DFT results

| crystal | symmetry | method | result |
|---|---|---|---|
| ordered PbTe0.75S0.25 | #221 | PBE | highest zone-centre vibration of the computed cell 84.24 cm⁻¹ |
| ordered InSb0.75As0.25 | #215 | PBE | highest zone-centre vibration of the computed cell 179.9 cm⁻¹; energy of mixing from InSb and InAs in the F-43m structure 14.83 meV/atom |